Crystal; Symmetry; System; Method; Remark; Work function [eV]
CaPd₂InGa; -; (100) slab, film thickness ~9 Å, plane indexed on the ordered lattice; HSE12; -; 3.79
cubic LaScGa₂(110) surface; Fm3̄m, cubic; 12.5 Å slab; r2SCAN+SOC; -; 3.52
PtGeTe; P213; (001) surface, 12.5 Å film; DFT-PBEsol; -; 4.73
Zr2Al3; -; (110) film, about 9 Å thick ({210} on the underlying cubic axes), with Sn for the outermost Al; v2-sregTM; -; 3.76
ScAu₅; -; (010) slab, thickness ~8 Å, Ni replacing the outermost Au atoms; DFT-PBEsol; -; 4.03
tetragonal CrCoPt₂(100) surface; I4/mmm, tetragonal; 5.6 Å slab; optPBE-vdW; not the ground state; 5.20
hexagonal CaAu₃Zn₃(0001) surface; P6₃/m, hexagonal; 10.5 Å slab; DFT-HSE06; -; 3.19
tetragonal Ta₄Rh(110) surface; I4/m, tetragonal; 15.1 Å slab; DFT-PBEsol; -; 4.12
tetragonal Rh₃BSn(100) surface; P4/mbm, tetragonal; 11.4 Å slab; r2SCAN+SOC; -; 4.26
U4ReOsAl6; P-3m1; (10-10) surface, 9.0 Å film; rVV10; -; 3.87
monoclinic Sc₅HfN₆(010) surface; C2/m, monoclinic; 9.5 Å slab; r2SCAN+SOC; -; 2.26
tetragonal Nb₂PdSi₂(100) surface; P4/mbm, tetragonal; 12.8 Å slab; rev-vdW-DF2; -; 3.97
GdGa2; P6/mmm; (11-20) surface, 4.2 Å film; DFT-PBEsol; -; 3.99
Y6PSe3S2; C2/m; (010) surface, 11.8 Å film; DFT-r2SCAN; -; 2.46
tetragonal CoPt₅Ni₄(110) surface; P4/mmm, tetragonal; 3.8 Å slab; AM05; -; 5.08
orthorhombic Ni₅Si₂(010) surface; Cccm, orthorhombic; 11.0 Å slab; DFT-r2SCAN; -; 4.47
tetragonal VSnO₄(110) surface; I4₁md, tetragonal; 9.2 Å slab; DFT-r2SCAN; -; 5.56
AgCu₂; -; (112̄0) slab, ~8 Å thick ({211} of the parent cubic lattice); HISS; -; 4.27
orthorhombic Zr₃NbN₃(001) surface; Cmcm, orthorhombic; 11.5 Å slab; DFT-HSE06; -; 2.95
rhombohedral Nb₂Co₃Zn₂(112̄0) surface; R3̄m, rhombohedral; 10.5 Å slab; DFT-PBEsol; -; 4.37
tetragonal Nb₅Pd₄Au(101) surface; P4/mmm, tetragonal; 11.1 Å slab; DFT-r2SCAN; -; 4.20
tetragonal FePt₂Ni(100) surface; I4̄m2, tetragonal; 5.6 Å slab; DFT (LDA); -; 5.33
tetragonal RuGeSi(100) surface; P4/nmm, tetragonal; 10.2 Å slab; BLYP; -; 4.27
hexagonal SrMgGa₄(112̄0) surface; P6/mmm, hexagonal; 9.1 Å slab; DFT-r2SCAN; doubtful; 3.67